[Boltzmann equation in r²SCAN+U] CuPd3O4 in Pnnm, temperature: 300 (remark: without scattering by spins): mean lattice thermal conductivity in r2SCAN+U at 300 K = 54.5 W/(m K), lattice thermal conductivity in its worst direction at 300 K by the Boltzmann equation in r2SCAN+U = 53.38 W/(m K), ratio of the best direction's lattice thermal conductivity to the worst's at 300 K by the Boltzmann equation in r2SCAN+U = 1.06
[r2SCAN meta-GGA] Fe2Pd in Immm: net magnetic moment = 2.1 μB per atom
[r2SCAN meta-GGA] MgZn4S5 in I-4: shear modulus = 32 GPa, Young's modulus = 83 GPa
[r2SCAN meta-GGA] BaAu2SiSe4 in I222: shear modulus = 10.5 GPa, Young's modulus = 28.1 GPa
[r2SCAN meta-GGA] In6WO12 in R-3: density = 7.55 g/cm³, energy above competing phases = 7 meV/atom, cohesive energy = 4.91 eV/atom
[r²SCAN+rVV10] InNbI3 in P-1: shear modulus = 10 GPa, Young's modulus = 26 GPa
[HSE06 hybrid DFT] WO2 in Fm-3m: net magnetic moment = 0.7 μB per atom
[DFT (PBEsol)] Nb5SeS4 in P-6m2: formation energy = -1.0 eV per atom
[r2SCAN meta-GGA] Tl4SrTe3 in I4/mcm: volume = 34 Å³ per atom
[r²SCAN+U] CuVO3 in R3c: volume = 10 Å³ per atom
[r²SCAN+rVV10] Sc2S3 in R-3c: density = 2.94 g/cm³, energy above competing phases = 36 meV/atom, cohesive energy = 5.71 eV/atom [experimental value: Sc2S3 (Fddd): density 2.897 g/cm³ (pycnometry), cohesive energy 5.71 eV per atom (heats of formation)]
[r2SCAN meta-GGA] tetragonal V5Si3, spin-orbit: if heavy: logarithmic mean energy of the phonons that couple = 27.5 meV, London penetration depth without defects in r2SCAN, with any correction for spin-orbit coupling = 73 nm, coherence length without defects in r2SCAN, with any correction for spin-orbit coupling = 1075 nm, product of λ and the phonons' mean square energy in r2SCAN, with any correction for spin-orbit coupling = 348 meV²
[r2SCAN meta-GGA] Na2Al2GeSb in P4mm: least plasma energy over polarisations = 1.98 eV, ratio of the second-greatest to the greatest of the three principal plasma energies = 1, share of sunlight that a flat surface absorbs = 54 %, transmittance of daylight through a film 10 nm thick = 44 %, plasmonic quality −ε1/ε2 at 633 nm = 0.00, reflectance at 633 nm = 26 %
[HSE06 hybrid DFT] Be4SeO7 in P63mc, temperature: 300: lattice thermal conductivity along c at 300 K by the Boltzmann equation in HSE06 = 50.77 W/(m K)
[r2SCAN meta-GGA] ZnGaGeN3 in Cm, temperature: 300, grain: 20: lattice thermal conductivity along c at 300 K by the Boltzmann equation in r2SCAN = 67.88 W/(m K)
[r²SCAN+rVV10] KNaCuAsS4 in I-4: density = 3.03 g/cm³, energy above competing phases = 12 meV/atom, cohesive energy = 3.45 eV/atom
[r2SCAN meta-GGA] Ti4N5 in I4/m, spin-orbit: if heavy: logarithmic mean energy of the phonons that couple = 20.9 meV, London penetration depth without defects in r2SCAN, with any correction for spin-orbit coupling = 79 nm, coherence length without defects in r2SCAN, with any correction for spin-orbit coupling = 22 nm, spread of the superconducting gap over the Fermi surface in r2SCAN, with any correction for spin-orbit coupling = 116 %, product of λ and the phonons' mean square energy in r2SCAN, with any correction for spin-orbit coupling = 1194 meV²
[r²SCAN+rVV10] Be3SiAs2Po2 in P-4m2: shear modulus = 47 GPa, Young's modulus = 114 GPa
[r²SCAN+rVV10 with independent particles and HSE06's gap, where absorption reaches 1 per μm] NaPrS2 in P4/mmm (remark: 1.49 eV above the gap): photon energy at which absorption reaches 1 per μm = 2.62 eV
[r²SCANh] ZnGaAlSiAs4 in I-4: net magnetic moment = 0.0 μB per atom
[HSE06 hybrid DFT] CaO in P63/mmc: theoretical least direct gap = 4.57 eV, density = 2.84 g/cm³, energy above competing phases = 80 meV/atom [experimental value: CaO (NaCl structure, Fm-3m): smallest direct gap 6.88 eV (2 K, at X); CaO (cubic, Fm-3m): density 3300 kg/m³ (293 K)]
[r2SCAN meta-GGA] Au2AlRhO4 in P-3m1: formation energy = -1.4 eV per atom
[Boltzmann equation in r²SCAN] Zn2SiS2 in Imm2, temperature: 300: mean lattice thermal conductivity in r2SCAN at 300 K = 12.7 W/(m K), lattice thermal conductivity in its worst direction at 300 K by the Boltzmann equation in r2SCAN = 11.01 W/(m K), ratio of the best direction's lattice thermal conductivity to the worst's at 300 K by the Boltzmann equation in r2SCAN = 1.25, mean width of the phonons, as a share of their frequency, at 300 K by the Boltzmann equation in r2SCAN = 1.58 %, share of the lattice thermal conductivity that is tunnelling between modes at 300 K by the Boltzmann equation in r2SCAN = 1.25 %
[r2SCAN meta-GGA] Rb6NaYZr2As6 in Ibam: net magnetic moment = 0.0 μB per atom
[r²SCAN+rVV10] BiScO3 in R3c: hole mass in the heaviest direction = 3.82 mₑ, holes' distance to the next band at their edge = 0.14 eV, holes' least distance to the next band, among the states near their edge = 0.00 eV, distance from the holes' edge to the other spin's = 0.00 eV
[r²SCAN+rVV10] ordered TlGa0.5Al0.5Te2 in I-42m: net magnetic moment = 0.0 μB per atom
[r²SCAN+rVV10] PdO2 in Pnnm, (210) slab (remark: may be polar): surface energy = 1.8 J/m²
[r²SCAN+U] Ra2CaWO6 in Fm-3m, temperature: 300: lattice thermal conductivity in its best direction at 300 K by the Boltzmann equation in r2SCAN+U = 3.78 W/(m K), mean lattice thermal conductivity with one isotope of each element at 300 K by the Boltzmann equation in r2SCAN+U = 3.81 W/(m K), share of the heat-carrying phonons' scattering that is by four-phonon collisions at 300 K by the Boltzmann equation in r2SCAN+U = 12.6 %, free path beyond which half of the heat is carried at 300 K by the Boltzmann equation in r2SCAN+U = 36.5 nm, lattice thermal conductivity along a at 300 K by the Boltzmann equation in r2SCAN+U = 3.78 W/(m K), lattice thermal conductivity along b at 300 K by the Boltzmann equation in r2SCAN+U = 3.78 W/(m K)
[r2SCAN meta-GGA] NH4GaSiO4 in Pna21: density-of-states mass of the electrons = 0.46 mₑ, density-of-states mass of the holes = 20.73 mₑ, electrons' least distance to the next band, among the states near their edge = 1.54 eV, electron mass in the lightest direction = 0.45 mₑ, electron mass in the heaviest direction = 0.47 mₑ, distance from the electrons' edge to the other spin's = 0.00 eV
[HSE06 hybrid DFT] La2Zr2O5S2 in I4/mmm: theoretical least direct gap = 3.27 eV, theoretical band gap with spin-orbit coupling = 3.20 eV
[r2SCAN meta-GGA] Cr3Tc2C4 in R3m, (0001) surface, no spin: surface energy = 3.2 J/m²
[r2SCAN meta-GGA] Ti2GaC MAX phase: shear modulus = 119 GPa, Young's modulus = 283 GPa